{"compound": "gas-phase dissociative ionization e⁻ + AlMe(NH2)2 → Al(NH2)2 + CH3⁺ + 2 e⁻", "method": "PBE0-D3(BJ)//ωB97X-D3(BJ)", "remark": "not checked against measurements", "thermochemical threshold at 0 K [eV]": 13.48}
{"compound": "gas-phase dissociative ionization e⁻ + Ph → C6H4⁺ (SMILES c1ccccc#1) + H + 2 e⁻", "system": "parent molecule: phenyl radical", "method": "PBE0-D3(BJ)//ωB97X-D3(BJ)", "remark": "not checked against measurements", "thermochemical threshold at 0 K [eV]": 13.08}
{"compound": "gas-phase ion-pair process e⁻ + Rh(PF₃)₂ → Rh(PF₃)⁺ + PF₃⁻ + e⁻", "method": "B2GP-PLYP-D3(BJ)//ωB97X-D3(BJ)", "remark": "not checked against measurements", "thermochemical threshold at 0 K [eV]": 9.89}
{"compound": "gas-phase dissociative electron attachment e⁻ + MoPhCl5 → MoCl5 + Ph⁻", "method": "B2GP-PLYP-D3(BJ)//ωB97X-D3(BJ)", "remark": "not checked against measurements", "thermochemical threshold at 0 K [eV]": 0.12}
{"compound": "gas-phase dissociative ionization e⁻ + Ta(NtBu)(NEtMe)3 → Ta(NEtMe)3⁺ + NtBu + 2 e⁻", "method": "PBE0-D3(BJ)//ωB97X-D3(BJ)", "remark": "not checked against measurements", "thermochemical threshold at 0 K [eV]": 10.81}
{"compound": "gas-phase dissociative ionization e⁻ + GeMe(CF3) → Ge(CF3) + CH3⁺ + 2 e⁻", "method": "r2SCAN-D4//ωB97X-D3(BJ)", "remark": "not checked against measurements", "thermochemical threshold at 0 K [eV]": 12.80}
{"compound": "loss of Cl⁻ from TiH₃Cl on gas-phase electron attachment to leave neutral TiH₃", "method": "B2GP-PLYP-D3(BJ)//ωB97X-D3(BJ)", "remark": "not checked against measurements", "thermochemical threshold at 0 K [eV]": 0.99}
{"compound": "gas-phase electron-impact dissociative ionization SO₂H₂ + e⁻ → HSO₂⁺ (rearranged) + H + 2e⁻", "method": "r2SCAN-D4//ωB97X-D3(BJ)", "remark": "not checked against measurements", "thermochemical threshold at 0 K [eV]": 10.94}
{"compound": "CI⁺ formation from gas-phase ICN (e⁻ + ICN → CI⁺ + N + 2e⁻)", "system": "parent molecule: cyanogen iodide", "method": "ωB97M-V//ωB97X-D3(BJ)", "remark": "unsure, as CCSD(T) disagrees", "thermochemical threshold at 0 K [eV]": 16.94}
{"compound": "loss of I⁻ from ReI₅ on gas-phase electron attachment to leave neutral ReI₄", "method": "r2SCAN-D4//ωB97X-D3(BJ)", "remark": "not checked against measurements", "thermochemical threshold at 0 K [eV]": -1.46}
{"compound": "gas-phase dissociative ionization e⁻ + nPrCOOH → CH3CH2CH2CO + OH⁺ + 2 e⁻", "system": "parent molecule: butyric acid", "method": "CCSD(T)//ωB97X-D3(BJ)", "thermochemical threshold at 0 K [eV]": 17.55}
{"compound": "the gas-phase dissociative electron attachment e⁻ + SiF2(NiPr2) → SiF2 + NiPr2⁻", "method": "B2GP-PLYP-D3(BJ)//ωB97X-D3(BJ)", "remark": "not checked against measurements", "thermochemical threshold at 0 K [eV]": 1.32}
{"compound": "TaCl₂Br⁺ formation from gas-phase TaCl₂Br₂ (e⁻ + TaCl₂Br₂ → TaCl₂Br⁺ + Br + 2e⁻)", "method": "B2GP-PLYP-D3(BJ)//ωB97X-D3(BJ)", "remark": "not checked against measurements", "thermochemical threshold at 0 K [eV]": 11.21}
{"compound": "loss of H⁻ from IrHCl₃ on gas-phase electron attachment to leave neutral IrCl₃", "method": "r2SCAN-D4//ωB97X-D3(BJ)", "remark": "not checked against measurements", "thermochemical threshold at 0 K [eV]": 1.99}
{"compound": "the gas-phase dissociative ionization e⁻ + CHF=CH → CHF + CH⁺ + 2 e⁻", "system": "parent molecule: 2-fluorovinyl radical", "method": "B2GP-PLYP-D3(BJ)//ωB97X-D3(BJ)", "remark": "not checked against measurements", "thermochemical threshold at 0 K [eV]": 17.22}
{"compound": "the gas-phase dissociative electron attachment e⁻ + LaCl2(SH) → LaCl(SH)⁻ + Cl", "method": "CCSD(T)//ωB97X-D3(BJ)", "remark": "not checked against measurements", "thermochemical threshold at 0 K [eV]": 3.86}